When a neutral K vacancy in K2RuF6 (P-3m1) (27-atom cell) is calculated with DFT-LDA, the electronic DOS in a window of about ±0.4 eV centered on the Fermi energy is 0.458 states/eV per atom, the spin polarization near the Fermi level is -99.01 %, the total magnetic moment per cell is 7 μ_B and the largest atomic spin magnetic moment is 1.615 μ_B. We ran HSE06 hybrid DFT on the calcium iron cobalt carbide CaFeCoC$_{2}$ (#119) and found that its B$_{0}$ is 147 GPa. When Sc$_{2}$Pt$_{2}$Ga$_{3}$Al intermetallic (#8) is calculated with r2SCAN meta-GGA, the heat of formation is -0.99 eV per atom. When the (110) face of TiAgAl$_{2}$ intermetallic (#99) (thickness t = 8.4 Å) is calculated with r2SCAN+SOC, the electronic DOS in a window of about ±0.2 eV centered on the Fermi energy is 0.595 states/eV per atom.